amorphous InGaZnO4, O atom (neighbours Ga at 1.90 Å (which has 4 O), Zn at 2.14 Å (4 O), In at 2.18 Å (4 O), Zn at 2.22 Å (4 O); 2.51 Å from the defect) at an O vacancy (charge +2; the missing O was bonded to 1 Ga and 3 Zn; nearest metals Zn at 2.1 Å, Zn at 2.1 Å, Ga at 2.1 Å, Zn at 2.3 Å and Ga at 3.1 Å), 1 eV broadening, energy scale calibrated to ZnO's measured peak / r²SCAN with a full core hole (remark: such values missed their lab check; a learned potential made the glass) / O K-edge onset energy (σ = 0.25 Mb): 531.88 eV / intensity-weighted mean energy of the O K-edge absorption (528–548 eV): 538.06 eV / E_peak (O K-edge XAS, peak 1 of 3): 534.6 eV / O K-edge absorption peak energy (2nd of 3 peaks): 536.5 eV / energy of the 3rd of 3 absorption maxima at the oxygen K edge: 543.2 eV
α-aluminium oxide in R-3c, (Ge_Al–V_O) defect complex, charge 0, spin 1/2, about C1 symmetry, nucleus: O with 3 Al at 1.82 to 1.93 Å and 1 Ge at 2.05 Å, 2.05 Å from the atom with the most spin / HSE / p-orbital spin population in the atom's PAW sphere: 0.056 electrons
amorphous In-Zn-O with In:Zn = 1:3, Zn atom (bonded to 5 O at 1.97 to 2.22 Å), defect-free, quenched sample 2 / r²SCAN (remark: such values missed their lab check; a learned potential made the glass) / ⁶⁷Zn C_Q: 20.9 MHz / electric field gradient asymmetry parameter: 0.64
4H-SiC/SiO2 heterostructure formed on the polar faces, Si atom (bonded to 2 O at 1.61 to 1.68 Å and 1 C at 1.88 Å; 1.5 Å from the defect's centre; 1.1 Å into the amorphous SiO2 from the interface at the C face (000-1) of 4H-SiC) at an O vacancy (charge 0; 1.7 Å into the amorphous SiO2 from the interface at the C face (000-1) of 4H-SiC) in a stack / HSE06 ΔSCF (remark: atoms' shifts narrowly missed their lab check; one small model of the interface; the frozen core made Si's shifts 12% too large in test molecules; includes this model's interface dipole) / Si 2p binding energy shift with respect to the average in the interior of defect-free 4H-SiC: 1.30 eV
3-layer stack of MoSi2N4 in AbBcBbA CaAbAaC AcCbCcA stacking, sites lettered from the bottom, anions in capitals / r²SCAN+rVV10 / vertical distance between the adjacent surface atomic planes of layers 1 and 2, counted from the bottom: 2.994 Å / vertical distance between the adjacent surface atomic planes of layers 2 and 3, counted from the bottom: 2.898 Å
NMe3 adsorbed on amorphous SiO2 with 2.1 OSiMe3 and 2.1 OH per nm², coverage 0.69 per nm², intact / RPBE-D3//r²SCAN+rVV10 (remark: not checked against measurements; one small patch, and a learned potential made the glass; the surface is metastable, as it has a lower form) / adsorption energy, defined as E(adsorbate/surface) − E(surface) − E(free adsorbate): -0.39 eV
amorphous In-Ga-Zn oxide (In:Ga:Zn = 4:2:3), O atom (bonded to 3 In and 1 Zn; 3.78 Å from the defect) at interstitial H (charge +1; as a hydroxyl; nearest metals Zn at 2.5 Å, In at 2.6 Å, In at 2.9 Å, In at 3.1 Å and Ga at 3.2 Å) / r²SCAN (remark: not checked against measurements; a learned potential made the glass; without the cell's charged background, about 0.2 eV higher per unit of positive charge; with the core hole its sign may differ) / initial-state oxygen 1s core-electron binding energy minus its mean value in the film without defects: 0.44 eV / initial-state O 1s core-level shift (CLS) from the same atom's binding energy in the pristine structure: -0.07 eV
isolated system of one neutral copper atom and one neutral technetium atom, lowest electronic state found, head-on collision, by centre-of-mass energy / scalar-relativistic PBE0 (remark: not checked against measurements) / distance of closest approach r0 at E = 1 eV: 1.837 Å / distance of closest approach r0 at E = 3 eV: 1.725 Å / distance of closest approach r0 at E = 10 eV: 1.528 Å / distance of closest approach r0 at E = 30 eV: 1.294 Å / distance of closest approach r0 at E = 100 eV: 1.036 Å / distance of closest approach r0 at E = 300 eV: 0.813 Å
ZnF2(110) slab, reaction Zn(acac)* + F* + Sn(acac)2(g) → Zn(acac)2* + SnF(acac)(g) at a top Zn atom (originally bonded to 5 F), 1.65 nm² cell / ωB97M-V//r²SCAN+rVV10 (remark: not checked against measurements; a state may be metastable; crowded by its periodic images) / ligand-uptake reaction energy: 0.09 eV
clean W(110) single-crystal surface, ordered monolayer of the alkyne C20H38 (R-C≡CH → RCC* + ½ H2, R = octadecyl), 4.72 molecules per nm², 1 per cell / r²SCAN+rVV10 on rev-vdW-DF2 geometries (remark: this kind of calculation missed its lab check; such changes were mostly too negative) / work-function modification Δϕ due to the coating: -1.25 eV
BCC Mo(110)/FCC Cu(111) contact with 15.5 × 10¹⁴ atoms/cm² of interfacial oxygen, listed from the bottom up, matched at 11:14 surface cells, strained by up to 1.7%, each crystal's close-packed rows turned from the last one's by 4° / RPBE (remark: the same calculation in r2SCAN missed its lab check; an idealized interface; the parted faces rebuild) / smallest work of separation among the possible fracture planes: 0.45 J m⁻²
clean TiSi2(001) with the C54 structure, tricarbonyl(trimethylenemethane)ruthenium adsorbed on a full inhibitor layer of butanal (bound by butanal → C4H7O* + H*; 3.8 per nm²), less one molecule per cell,, 1.57 nm² cell / transition-state theory on optB88-vdW//r²SCAN+rVV10 (remark: not checked against measurements; the inhibitors move aside, over an unknown barrier; the slab has a lower form; with estimated vibrations) / Arrhenius activation energy for molecular desorption (250 °C): 0.87 eV / log10(k_des/s⁻¹) for molecular desorption at 150 °C: 7.1 / log10(k_des/s⁻¹) for molecular desorption at 250 °C: 9.1 / log10(k_des/s⁻¹) for molecular desorption at 350 °C: 10.5